{"formula": "Be2(BO3)(OH)", "sg": "Pbca, No. 61", "xc": "G0W0 from r2SCAN", "calculated spin-orbit-corrected G0W0 minimum direct gap [eV]": 9.43, "calculated difference between the direct and fundamental band gaps (G0W0+SOC) [eV]": 0.00}